Relaxed structures from a DFT study of an Al vacancy near the interface of Al2O3 on Al0.25Ga0.75N(0001)

They can include metastable forms and reference structures, such as a clean host or a free molecule. Learned potentials proposed many of the starting structures, and made any amorphous part.

A periodic cell (Al70Ga56H4N75O79, charge +4, net moment 1 μB), relaxed in HSE06:
284
Lattice="11.4785 0 0 -0.4415 11.47 0 -0.3357 -0.4538 23.5157" pbc="T T T"
N 3.494 0.891 0.027
N 5.589 3.15 0.111
N 2.534 3.983 0.13
N 10.949 4.783 0.108
N 7.853 5.478 0.087
N 0.792 10.083 0.074
N 0.366 1.67 0.234
N 8.731 2.393 0.162
N 4.732 6.251 0.187
N 6.958 8.57 0.191
N 6.549 0.17 0.328
N 1.718 7.062 0.281
N 10.062 7.831 0.346
N 3.959 9.311 0.343
N 9.127 10.915 0.345
Al 5.171 1.446 0.732
Ga 2.188 2.176 0.721
Ga 10.476 3.003 0.729
Ga 7.353 3.704 0.676
Ga 4.33 4.433 0.747
Ga 2.526 10.652 0.665
Ga 1.212 5.226 0.78
Ga 9.579 5.986 0.792
Ga 6.553 6.739 0.751
Al 3.481 7.483 0.762
Al 5.75 9.841 0.788
Ga 10.957 11.333 0.813
Al 8.303 0.722 0.874
Ga 0.362 8.352 0.853
Ga 8.698 9.082 0.886
N 5.14 1.347 2.735
N 2.162 2.133 2.75
N 10.515 2.965 2.704
N 7.391 3.711 2.708
N 4.311 4.466 2.736
N 6.529 6.783 2.732
N 3.407 7.511 2.706
Ga 3.902 9.329 2.742
N 5.704 9.876 2.73
N 2.565 10.642 2.702
N 8.248 0.671 2.77
N 1.242 5.29 2.759
N 9.621 6.018 2.771
N 0.426 8.336 2.842
N 8.748 9.084 2.821
N 10.979 11.355 2.798
Al 6.512 0.175 3.311
Al 3.415 0.865 3.325
Ga 0.351 1.707 3.347
Ga 8.736 2.476 3.332
Ga 5.633 3.167 3.298
Ga 2.547 3.96 3.325
Ga 7.844 5.485 3.339
Ga 4.778 6.242 3.303
Al 1.684 7.026 3.339
Ga 10.945 4.741 3.357
Ga 10.091 7.803 3.367
Ga 6.988 8.542 3.356
Ga 0.866 10.137 3.397
Ga 9.175 10.882 3.374
N 6.518 0.164 5.226
N 0.273 1.754 5.315
N 8.769 2.487 5.303
N 5.604 3.122 5.278
N 2.538 3.946 5.296
N 10.912 4.716 5.329
N 7.816 5.537 5.306
N 4.822 6.272 5.282
N 1.674 7.031 5.253
N 10.124 7.874 5.334
N 7.046 8.532 5.328
N 9.198 10.839 5.346
N 3.212 0.628 5.441
N 1.082 10.324 5.494
Ga 8.333 0.726 5.928
Ga 7.396 3.723 5.915
Ga 4.324 4.417 5.893
Ga 9.611 6.038 5.922
Al 6.553 6.782 5.915
Al 8.819 9.078 5.936
Ga 11.346 0.012 6.005
Ga 5.168 1.352 5.957
Ga 1.994 2.228 5.998
Al 10.466 2.991 5.957
Ga 1.177 5.202 5.956
Ga 3.366 7.174 6.013
Ga 0.418 8.325 5.988
Ga 6.035 9.946 6.009
N 2.236 10.919 6.076
N 2.462 10.716 7.481
N 4.254 4.514 7.819
N 6.526 6.816 7.788
N 3.419 7.637 7.818
N 8.739 9.113 7.819
N 5.568 9.888 7.808
N -0.095 -0.011 7.927
N 8.26 0.716 7.872
N 5.136 1.453 7.859
N 2.014 2.27 7.932
N 10.474 2.929 7.859
N 7.417 3.709 7.859
N 1.239 5.255 7.913
N 9.609 6.032 7.855
N 0.343 8.339 7.89
Ga 4.786 6.29 8.448
Al 3.843 9.39 8.357
Ga 6.49 0.232 8.539
Ga 3.365 1.014 8.497
Al 8.729 2.468 8.48
Ga 5.621 3.261 8.459
Al 2.555 4.01 8.507
Ga 10.884 4.737 8.532
Ga 7.841 5.525 8.483
Ga 10.034 7.798 8.531
Ga 6.971 8.593 8.474
Ga 0.712 10.118 8.533
Ga 9.156 10.898 8.534
Al 0.288 1.727 8.592
Ga 1.641 7.064 8.551
N 3.81 9.459 10.239
N 8.758 2.481 10.349
N 4.751 6.301 10.334
N 3.34 0.905 10.426
N 5.585 3.289 10.371
N 2.638 4.001 10.393
N 7.797 5.555 10.415
N 6.91 8.721 10.369
N 6.439 0.225 10.453
N 0.281 1.702 10.508
N 10.862 4.72 10.48
N 1.681 7.052 10.477
N 10.046 7.783 10.454
N 0.836 10.073 10.455
N 9.194 10.899 10.455
Ga 7.39 3.733 10.939
Ga 1.219 5.217 10.921
Ga 5.101 1.534 11.036
Al 4.367 4.577 11.014
Ga 6.492 6.877 10.989
Ga 3.48 7.633 10.964
Ga 8.728 9.126 11.036
Al 5.559 9.932 10.973
Ga 8.262 0.706 11.089
Ga 2.059 2.253 11.094
Al 10.434 2.955 11.075
Al 2.53 10.626 11.087
Ga -0.081 -0.161 11.209
Ga 9.524 6.03 11.203
Ga 0.321 8.276 11.171
H 8.263 0.683 12.621
O 7.32 3.368 12.748
O 1.162 5.008 12.729
O 6.603 7.393 12.723
O 3.879 7.515 12.746
O 5.266 9.938 12.691
O 4.711 2.033 12.823
O 4.739 4.784 12.756
O 9.071 8.96 12.83
O 10.385 3 12.878
O 2.566 10.787 12.858
O 1.863 2.443 12.987
O 8.994 6.12 13.01
O 0.238 7.872 13.036
O -0.239 10.713 12.971
Al 5.682 3.383 13.646
Al 8.157 7.657 13.586
Al 0.484 3.597 13.695
Al 5.322 8.343 13.702
Al 8.731 2.863 13.783
Al 4.002 6.079 13.792
Al 0.846 6.384 13.809
Al 4.12 10.787 13.845
Al 3.307 2.163 13.99
Al 10.574 9.18 13.981
Al 1.132 11.136 14.187
O 8.709 1.278 14.615
O -0.356 5.339 14.59
O 2.428 6.186 14.648
O 5.571 0.42 14.806
O 4.165 3.51 14.84
Al 9.343 5.712 14.808
O 6.974 8.59 14.757
O 3.14 0.632 14.937
O 5.112 6.824 14.899
O 4.238 9.341 14.855
O 9.619 7.607 14.983
O 0.46 0.79 15.076
O 6.728 2.917 15.072
O 9.038 3.968 15.067
O 0.741 9.625 15.113
O 9.487 10.2 15.121
Al 10.18 0.451 15.274
Al 7.071 1.085 15.442
O 0.858 3.349 15.412
O 7.532 5.872 15.518
Al 8.017 9.56 15.855
Al 6.521 7.256 16.008
Al 7.515 4.153 16.185
Al -0.106 4.745 16.342
Al 4.555 0.749 16.352
Al 2.375 6.354 16.424
O 7.29 11.028 16.422
Al 4.041 9.036 16.542
Al 0.557 1.934 16.569
Al 4.356 3.853 16.585
O 2.534 8.105 16.734
O 10.324 1.295 16.79
O 9.759 5.698 16.824
O 0.752 6.158 16.849
Al 0.999 9.098 16.774
Al 9.657 7.478 16.916
O 6.168 1.348 17.038
O 7.999 8.179 16.979
O 3.814 2.25 17.106
O 5.934 4.427 17.212
O 5.315 7.953 17.226
O 3.279 5.111 17.3
O 10.816 8.778 17.31
O 3.967 10.661 17.302
O -0.191 3.422 17.57
O 8.497 3.712 17.676
Al 7.171 0.299 17.943
O 1.534 1.332 18.019
Al 9.613 2.388 17.966
O 1.579 9.796 18.371
Al 9.089 5.247 18.564
O 8.495 1.108 18.671
Al 3.227 2.21 18.769
O 9.742 7.11 18.878
Al 5.071 7.585 18.941
Al 5.895 4.545 19.022
Al 10.287 9.21 18.978
Al 1.525 -0.098 19.107
O 5.907 10.71 19.099
O 2.114 3.583 19.238
Al 2.926 5.217 19.24
Al 4.095 10.565 19.201
O -0.624 10.921 19.196
Al 0.284 3.351 19.346
O 4.655 5.922 19.34
O 3.752 8.732 19.313
O 8.696 10.014 19.259
O 1.686 6.564 19.362
O 3.409 0.518 19.495
O 10.561 2.06 19.491
O 4.792 3.188 19.504
O 10.64 4.831 19.543
Al 1.952 8.363 19.538
Al 9.855 0.391 19.575
O 7.524 5.12 19.576
Al -0.173 6.572 19.705
Al 7.109 9.611 19.738
O 6.487 8.016 19.829
O 0.127 8.437 19.979
O 1.594 -0.359 21.036
O 0.549 3.501 21.236
O 3.037 5.035 21.183
O 3.998 10.528 21.24
O 9.302 0.523 21.312
O 6.7 1.962 21.253
Al 5.222 2.838 21.331
O 5.8 4.641 21.438
O 2.05 8.571 21.388
Al 3.198 0.377 21.512
O 3.432 2.2 21.453
O 8.923 3.751 21.483
Al 7.591 5.025 21.486
O 10.838 6.286 21.479
O 7.232 9.667 21.52
O 8.027 6.819 21.624
Al 0.463 9.505 21.604
Al 2.245 3.541 21.732
Al 10.588 4.455 21.668
O 4.832 7.552 21.655
Al 6.641 7.975 21.735
O 10.027 9.183 21.66
Al 8.328 2.023 21.762
Al 4.484 5.789 21.806
Al 3.68 8.912 21.893
Al 9.638 7.444 22.017
Al 8.752 10.385 22.02
H 0.03 1.187 22.728
H 6.236 -0.257 22.817
H 1.308 6.633 22.778

A periodic cell (Al70Ga56H4N75O79, charge +3), relaxed in HSE06:
284
Lattice="11.4785 0 0 -0.4415 11.47 0 -0.3357 -0.4538 23.5157" pbc="T T T"
N 3.506 0.907 0.003
N 5.596 3.183 0.043
N 2.542 4.008 0.105
N 10.957 4.791 0.108
N 7.857 5.498 0.075
N 0.807 10.094 0.074
N 0.366 1.672 0.214
N 8.74 2.404 0.154
N 4.731 6.278 0.192
N 6.957 8.588 0.191
N 6.569 0.178 0.3
N 1.729 7.081 0.283
N 10.066 7.844 0.346
N 3.962 9.334 0.329
N 9.144 10.925 0.349
Al 5.196 1.469 0.701
Ga 2.189 2.196 0.7
Ga 10.491 3.006 0.734
Ga 7.363 3.72 0.668
Ga 4.333 4.451 0.742
Ga 2.538 10.679 0.696
Ga 1.223 5.242 0.781
Ga 9.585 5.995 0.792
Ga 6.556 6.758 0.756
Al 3.486 7.52 0.783
Al 5.742 9.859 0.796
Ga 10.977 11.338 0.834
Al 8.315 0.731 0.875
Ga 0.369 8.366 0.861
Ga 8.7 9.097 0.893
N 5.204 1.397 2.643
N 2.155 2.18 2.672
N 10.532 2.963 2.703
N 7.414 3.73 2.684
N 4.322 4.489 2.721
N 1.244 5.306 2.748
N 6.53 6.802 2.733
N 3.403 7.551 2.723
N 5.701 9.901 2.732
N 2.571 10.701 2.714
N 8.274 0.68 2.765
N 9.625 6.019 2.763
N 0.42 8.336 2.836
N 8.745 9.096 2.825
Ga 3.89 9.38 2.819
N -0.474 11.345 2.817
Al 6.524 0.212 3.3
Al 3.472 0.982 3.346
Ga 0.39 1.704 3.349
Ga 8.752 2.486 3.331
Ga 5.655 3.193 3.296
Ga 2.553 3.971 3.324
Ga 7.845 5.499 3.335
Ga 4.772 6.267 3.309
Al 1.675 7.034 3.346
Ga 10.954 4.741 3.354
Ga 10.082 7.804 3.357
Ga 6.981 8.566 3.364
Ga 0.897 10.121 3.442
Ga 9.195 10.892 3.392
N 6.547 0.206 5.215
N 3.451 1.068 5.17
N 0.325 1.72 5.324
N 8.798 2.49 5.304
N 5.686 3.227 5.267
N 2.532 4.012 5.29
N 10.905 4.701 5.329
N 7.806 5.559 5.301
N 4.798 6.322 5.285
N 1.631 7.016 5.261
N 10.04 7.83 5.324
N 7.008 8.561 5.336
N 9.217 10.835 5.363
N 0.971 10.11 5.547
Ga 8.338 0.726 5.916
Ga 5.13 1.436 5.854
Ga 2.137 2.173 5.895
Al 10.509 2.957 5.948
Ga 7.427 3.744 5.905
Ga 4.326 4.439 5.865
Ga 1.175 5.191 5.947
Ga 9.585 6.006 5.917
Al 6.534 6.8 5.91
Al 8.783 9.083 5.935
Ga -0.084 -0.025 6.03
Ga 3.327 7.222 6.007
Ga 0.299 8.212 5.992
Ga 5.979 9.991 5.987
N 2.2 10.04 6.176
N 2.3 10.211 7.43
N 5.139 1.438 7.829
N 4.253 4.482 7.814
N 6.513 6.801 7.79
N 3.408 7.561 7.848
N 8.718 9.097 7.826
N 5.538 9.874 7.802
N 8.245 0.703 7.873
N 2.019 2.248 7.909
N 10.48 2.903 7.861
N 7.429 3.697 7.862
N 1.215 5.232 7.919
N 9.588 5.998 7.857
N 0.28 8.265 7.905
N 11.358 -0.029 7.959
Ga 5.638 3.255 8.438
Ga 4.773 6.253 8.442
Al 3.844 9.305 8.381
Ga 6.472 0.216 8.52
Al 8.732 2.448 8.473
Al 2.539 4.008 8.481
Ga 10.871 4.711 8.526
Ga 7.825 5.51 8.482
Ga 9.987 7.758 8.541
Ga 6.946 8.585 8.461
Ga 9.13 10.889 8.532
Ga 3.435 1.233 8.596
Al 0.296 1.706 8.582
Ga 1.619 7.031 8.556
Ga 0.618 10.055 8.565
N 8.753 2.462 10.349
N 4.744 6.277 10.338
N 3.802 9.43 10.258
N 6.428 0.205 10.448
N 5.58 3.267 10.365
N 2.631 3.98 10.384
N 7.784 5.539 10.42
N 6.894 8.706 10.365
N 3.342 0.899 10.458
N 0.279 1.685 10.513
N 10.85 4.701 10.484
N 1.667 7.031 10.488
N 10.023 7.76 10.467
N 0.816 10.044 10.475
N 9.18 10.881 10.462
Ga 7.386 3.716 10.933
Ga 1.208 5.197 10.916
Al 4.362 4.556 11.008
Ga 6.48 6.863 10.987
Ga 3.469 7.603 10.968
Ga 8.71 9.109 11.036
Al 5.547 9.914 10.976
Ga 8.252 0.687 11.085
Ga 5.124 1.518 11.063
Ga 2.04 2.249 11.114
Al 10.428 2.937 11.072
Al 2.518 10.597 11.087
Ga -0.096 -0.178 11.213
Ga 9.51 6.008 11.207
Ga 0.302 8.248 11.177
H 8.23 0.672 12.618
O 7.314 3.357 12.747
O 1.159 4.995 12.727
O 6.597 7.385 12.723
O 5.262 9.933 12.698
O 4.711 2.024 12.837
O 4.732 4.768 12.755
O 3.877 7.503 12.751
O 9.062 8.953 12.834
O 10.38 2.987 12.88
O 2.56 10.781 12.859
O 1.86 2.437 13
O 8.985 6.108 13.018
O 0.229 7.861 13.046
O -0.252 10.71 12.982
Al 8.151 7.647 13.586
Al 5.681 3.378 13.65
Al 0.474 3.594 13.7
Al 5.316 8.335 13.703
Al 8.726 2.858 13.783
Al 4.002 6.067 13.792
Al 0.843 6.372 13.809
Al 4.114 10.78 13.852
Al 3.304 2.159 14.002
Al 10.566 9.172 13.985
Al 1.125 11.131 14.188
O 8.705 1.271 14.613
O -0.361 5.324 14.585
O 2.426 6.176 14.643
O 5.567 0.414 14.812
O 4.164 3.507 14.849
Al 9.338 5.706 14.815
O 6.969 8.583 14.758
O 3.137 0.627 14.942
O 5.11 6.813 14.901
O 4.235 9.334 14.86
O 9.617 7.603 14.984
O 0.459 0.787 15.078
O 6.725 2.913 15.075
O 9.032 3.961 15.068
O 0.739 9.621 15.112
O 9.483 10.197 15.124
Al 10.179 0.448 15.273
Al 7.069 1.08 15.444
O 0.861 3.346 15.412
O 7.528 5.865 15.522
Al 8.013 9.554 15.856
Al 6.519 7.251 16.01
Al 7.51 4.148 16.192
Al -0.105 4.744 16.341
Al 4.555 0.75 16.364
Al 2.377 6.356 16.419
O 7.287 11.023 16.422
Al 0.559 1.932 16.573
Al 4.358 3.853 16.595
Al 4.041 9.038 16.552
O 2.533 8.105 16.728
O 10.32 1.301 16.784
O 9.759 5.696 16.816
O 0.749 6.166 16.829
Al 0.998 9.096 16.773
Al 9.658 7.476 16.92
O 6.173 1.348 17.039
O 7.998 8.172 16.977
O 3.819 2.25 17.121
O 5.936 4.423 17.222
O 5.318 7.955 17.223
O 3.277 5.113 17.294
O 10.815 8.782 17.306
O 3.973 10.663 17.305
O -0.189 3.424 17.567
O 8.5 3.714 17.677
Al 7.176 0.299 17.945
O 1.53 1.335 18.014
Al 9.617 2.393 17.965
O 1.577 9.8 18.362
Al 9.092 5.25 18.565
O 8.5 1.11 18.665
Al 3.257 2.227 18.8
O 9.743 7.111 18.866
Al 5.076 7.593 18.943
Al 5.898 4.553 19.041
Al 10.295 9.22 18.976
Al 1.532 -0.091 19.102
O 5.914 10.714 19.101
O 2.118 3.594 19.232
Al 2.932 5.227 19.241
O 8.7 10.019 19.24
Al 4.1 10.569 19.214
O -0.62 10.93 19.189
Al 0.288 3.361 19.345
O 4.658 5.931 19.321
O 1.686 6.57 19.35
O 3.752 8.736 19.29
O 3.412 0.521 19.485
O 10.564 2.067 19.489
O 4.796 3.198 19.517
O 10.647 4.842 19.526
Al 1.954 8.37 19.535
Al 9.859 0.397 19.573
O 7.532 5.132 19.574
Al -0.174 6.579 19.703
Al 7.119 9.617 19.74
O 6.492 8.027 19.827
O 0.128 8.44 19.972
O 1.597 -0.354 21.025
O 6.716 1.988 21.232
O 0.552 3.519 21.226
O 3.045 5.053 21.173
O 3.998 10.531 21.22
O 9.306 0.53 21.306
O 3.423 2.209 21.428
Al 5.233 2.854 21.382
O 5.804 4.673 21.423
O 2.055 8.578 21.377
Al 3.197 0.384 21.518
O 8.932 3.767 21.478
Al 7.598 5.044 21.493
O 10.835 6.293 21.472
O 7.25 9.676 21.517
O 8.034 6.839 21.617
O 4.833 7.569 21.643
Al 0.474 9.515 21.615
Al 2.249 3.558 21.723
Al 10.594 4.465 21.683
Al 6.644 7.99 21.742
O 10.037 9.194 21.653
Al 8.338 2.037 21.762
Al 4.483 5.81 21.82
Al 3.678 8.926 21.908
Al 9.643 7.457 22.022
Al 8.766 10.397 22.03
H 0.008 1.171 22.71
H 6.275 -0.276 22.791
H 1.331 6.656 22.78

A periodic cell (Al70Ga56H4N75O79, charge +2, net moment 1 μB), relaxed in HSE06:
284
Lattice="11.4785 0 0 -0.4415 11.47 0 -0.3357 -0.4538 23.5157" pbc="T T T"
N 3.508 0.914 0.003
N 5.596 3.194 0.04
N 2.543 4.019 0.104
N 10.959 4.801 0.109
N 7.86 5.507 0.076
N 0.81 10.104 0.076
N 0.367 1.679 0.214
N 8.742 2.411 0.154
N 4.731 6.289 0.196
N 6.96 8.596 0.192
N 6.572 0.185 0.3
N 1.73 7.094 0.289
N 10.072 7.854 0.347
N 3.965 9.343 0.326
N 9.148 10.932 0.35
Al 5.199 1.478 0.704
Ga 2.189 2.207 0.702
Ga 10.492 3.015 0.741
Ga 7.365 3.73 0.674
Ga 4.333 4.462 0.749
Ga 2.54 10.688 0.708
Ga 1.225 5.255 0.788
Ga 9.589 6.006 0.802
Ga 6.558 6.767 0.765
Al 3.487 7.533 0.794
Al 5.743 9.866 0.802
Ga 10.983 11.345 0.847
Al 8.319 0.738 0.88
Ga 0.373 8.381 0.88
Ga 8.704 9.104 0.901
N 5.211 1.41 2.639
N 2.154 2.195 2.666
N 10.533 2.976 2.704
N 7.416 3.742 2.683
N 4.323 4.505 2.722
N 1.244 5.323 2.749
N 6.531 6.813 2.737
N 3.404 7.567 2.728
N 5.704 9.91 2.733
N 2.576 10.716 2.721
N 8.28 0.688 2.766
N 9.628 6.033 2.768
N 0.426 8.359 2.848
N 8.749 9.105 2.829
Ga 3.893 9.395 2.842
N -0.465 11.353 2.822
Al 6.528 0.221 3.306
Al 3.476 1.003 3.348
Ga 8.753 2.495 3.338
Ga 5.656 3.207 3.305
Ga 2.553 3.985 3.332
Ga 7.848 5.511 3.347
Ga 4.771 6.282 3.326
Ga 0.391 1.715 3.356
Ga 10.957 4.753 3.366
Al 1.675 7.049 3.364
Ga 10.09 7.818 3.38
Ga 6.986 8.577 3.377
Ga 9.205 10.9 3.405
Ga 0.913 10.142 3.495
N 6.551 0.209 5.213
N 3.458 1.123 5.157
N 0.32 1.735 5.318
N 8.794 2.498 5.305
N 5.686 3.25 5.266
N 2.528 4.036 5.286
N 10.907 4.712 5.334
N 7.808 5.572 5.307
N 4.786 6.356 5.295
N 1.63 7.031 5.268
N 10.053 7.843 5.338
N 7.01 8.573 5.343
N 9.234 10.842 5.369
N 0.997 10.122 5.592
Ga 8.347 0.726 5.92
Ga 5.137 1.45 5.86
Ga 2.129 2.197 5.9
Al 10.508 2.964 5.95
Ga 7.425 3.753 5.915
Ga 4.319 4.462 5.871
Ga 9.593 6.023 5.927
Al 6.53 6.812 5.918
Al 8.791 9.091 5.945
Ga -0.04 -0.027 6.035
Ga 1.178 5.213 5.959
Ga 3.318 7.294 6.019
Ga 0.329 8.275 6.003
Ga 5.964 9.997 6
N 2.286 10.094 6.228
N 2.379 10.446 7.609
N 5.121 1.419 7.817
N 4.247 4.482 7.812
N 6.508 6.797 7.796
N 8.716 9.091 7.833
N 5.528 9.861 7.813
N 8.247 0.695 7.872
N 2.016 2.223 7.895
N 10.471 2.897 7.86
N 7.412 3.687 7.867
N 1.221 5.213 7.928
N 9.584 5.994 7.865
N 3.399 7.573 7.869
N 0.289 8.265 7.923
N -0.11 -0.049 7.965
Ga 3.338 0.917 8.394
Ga 5.6 3.215 8.427
Ga 4.76 6.254 8.441
Al 3.799 9.337 8.403
Ga 6.46 0.213 8.505
Al 8.724 2.442 8.469
Al 2.547 3.953 8.476
Ga 10.873 4.704 8.524
Ga 7.816 5.5 8.481
Ga 9.998 7.759 8.541
Ga 6.938 8.584 8.463
Ga 9.143 10.884 8.529
Al 0.299 1.694 8.564
Ga 1.618 7.019 8.56
Ga 0.677 10.05 8.573
N 8.748 2.45 10.346
N 4.74 6.264 10.34
N 3.805 9.41 10.289
N 6.422 0.192 10.436
N 3.324 0.849 10.382
N 5.572 3.253 10.356
N 2.628 3.961 10.381
N 7.779 5.524 10.422
N 6.893 8.692 10.371
N 0.271 1.671 10.501
N 10.846 4.688 10.485
N 1.664 7.011 10.5
N 10.019 7.746 10.471
N 0.807 10.024 10.501
N 9.174 10.873 10.463
Ga 7.373 3.697 10.919
Ga 1.21 5.172 10.91
Ga 5.073 1.494 10.991
Al 4.356 4.539 10.997
Ga 6.475 6.851 10.983
Ga 3.467 7.591 10.969
Ga 8.708 9.1 11.029
Al 5.545 9.904 10.973
Ga 8.237 0.677 11.075
Ga 2.059 2.204 11.051
Al 10.427 2.92 11.06
Al 2.514 10.588 11.087
Ga -0.098 -0.19 11.206
Ga 9.505 5.994 11.198
Ga 0.3 8.234 11.175
H 8.22 0.67 12.61
O 7.315 3.35 12.741
O 1.151 4.971 12.729
O 6.592 7.367 12.726
O 5.275 9.919 12.702
O 4.706 2.001 12.806
O 4.726 4.752 12.751
O 3.875 7.489 12.757
O 9.057 8.95 12.834
O 10.383 2.969 12.875
O 2.563 10.781 12.867
O 1.862 2.402 12.971
O 8.984 6.104 13.018
O -0.261 10.71 12.99
O 0.225 7.853 13.052
Al 5.677 3.354 13.626
Al 8.148 7.641 13.578
Al 0.496 3.545 13.672
Al 5.312 8.32 13.698
Al 8.729 2.852 13.77
Al 4.001 6.051 13.788
Al 0.838 6.356 13.798
Al 4.124 10.768 13.839
Al 3.309 2.136 13.97
Al 10.564 9.171 13.974
Al 1.127 11.129 14.182
O 8.705 1.269 14.614
O -0.368 5.342 14.598
O 2.421 6.163 14.641
O 5.563 0.408 14.806
O 4.16 3.481 14.837
Al 9.335 5.704 14.809
O 6.964 8.573 14.757
O 5.103 6.798 14.906
O 4.235 9.326 14.858
O 3.132 0.631 14.951
O 9.604 7.603 14.988
O 0.458 0.785 15.074
O 6.717 2.905 15.068
O 9.027 3.957 15.061
O 0.743 9.624 15.116
O 9.482 10.192 15.126
Al 10.179 0.444 15.265
Al 7.065 1.076 15.434
O 0.852 3.34 15.398
O 7.526 5.86 15.527
Al 8.011 9.546 15.849
Al 6.514 7.244 16.007
Al 7.507 4.14 16.182
Al -0.107 4.74 16.33
Al 4.544 0.748 16.352
Al 2.375 6.347 16.415
O 7.281 11.015 16.414
Al 4.038 9.033 16.548
Al 0.558 1.928 16.564
Al 4.357 3.843 16.58
O 2.53 8.098 16.728
O 10.32 1.292 16.781
O 9.756 5.696 16.822
Al 0.999 9.096 16.772
O 0.756 6.144 16.854
Al 9.652 7.476 16.916
O 6.168 1.341 17.032
O 7.993 8.172 16.98
O 3.82 2.248 17.125
O 5.934 4.413 17.216
O 5.317 7.954 17.222
O 3.283 5.106 17.286
O 10.817 8.776 17.305
O 3.97 10.66 17.301
O -0.192 3.418 17.558
O 8.497 3.708 17.671
Al 7.174 0.294 17.935
O 1.525 1.334 18.012
Al 9.617 2.388 17.957
O 1.578 9.8 18.362
Al 9.092 5.248 18.558
O 8.499 1.105 18.657
Al 3.262 2.23 18.803
O 9.743 7.119 18.869
Al 5.077 7.596 18.942
Al 5.899 4.552 19.033
Al 10.293 9.213 18.976
Al 1.53 -0.09 19.101
O 5.913 10.714 19.097
O 2.118 3.595 19.227
Al 2.936 5.227 19.235
O 8.699 10.019 19.237
Al 4.098 10.57 19.209
O -0.621 10.926 19.188
Al 0.286 3.362 19.338
O 4.661 5.932 19.312
O 3.752 8.737 19.288
O 1.692 6.571 19.355
O 3.412 0.523 19.483
O 10.561 2.067 19.484
O 4.798 3.202 19.52
O 10.648 4.844 19.516
Al 1.956 8.37 19.536
Al 9.857 0.395 19.569
O 7.532 5.132 19.57
Al -0.172 6.578 19.698
Al 7.119 9.62 19.74
O 6.492 8.03 19.827
O 0.131 8.44 19.972
O 1.598 -0.35 21.023
O 6.719 1.997 21.231
O 0.552 3.524 21.221
O 3.052 5.054 21.17
O 3.998 10.534 21.217
O 9.305 0.533 21.302
O 3.421 2.213 21.425
Al 5.234 2.863 21.39
O 5.806 4.683 21.426
O 2.058 8.584 21.377
Al 3.197 0.388 21.521
O 8.935 3.772 21.477
Al 7.6 5.05 21.495
O 10.834 6.294 21.468
O 7.253 9.681 21.516
O 8.037 6.846 21.616
O 4.834 7.574 21.64
Al 0.477 9.52 21.62
Al 2.249 3.564 21.726
Al 10.597 4.468 21.69
Al 6.646 7.995 21.747
O 10.04 9.199 21.651
Al 8.339 2.043 21.765
Al 4.484 5.816 21.828
Al 3.679 8.932 21.913
Al 9.648 7.462 22.026
Al 8.769 10.402 22.034
H 0.005 1.175 22.711
H 6.279 -0.272 22.791
H 1.331 6.673 22.787
